Simulation summary

AM05 run on cubic nickel monogermanide (NiGe) (space group Pm-3m, #221) finished: D(E) averaged from about 0.4 eV below to about 0.4 eV above EF = 0.507 states/eV per atom
DFT (r2SCAN) run on orthorhombic Zr3Zn (space group Pmm2, #25) finished: formation energy per atom = -0.01 eV/atom
rVV10 run on trigonal BiNiTe (space group P3m1, #156) finished: D(E) averaged from about 0.4 eV below to about 0.4 eV above EF = 0.511 states/eV per atom, highest Gamma-point phonon wavenumber of the calculated cell = 199.6 cm-1
DFT-PBEsol run on tetragonal In3Ru (space group P42/mnm, #136), (110)-plane biaxial strain: +2% (remark: doubtful: the gap is so narrow that the bands may be crossed or inverted) finished: calculated band gap Eg = 0.13 eV
TM run on TiCo4Au (space group F-43m) (remark: doubtful: it includes the strain energy of another functional's geometry) finished: formation energy per atom = -0.15 eV/atom
hybrid DFT (HSE06) run on monoclinic MnCd2I5Cl (space group Cm, #8), +3% strain applied along the [100] axis finished: calculated band gap Eg = 3.03 eV
DFT-PBEsol run on monoclinic CoAuNa2O4 (space group Cm, #8), (100)-plane biaxial strain: -0.75% (remark: doubtful: it relaxed to a cell whose proportions differ from the given one's by over 8%) finished: atomic volume = 13.8 A^3/atom
AM05 run on rhombohedral Al3In4As2Sb5 (space group R3m, #160) finished: calculated band gap Eg = 0.00 eV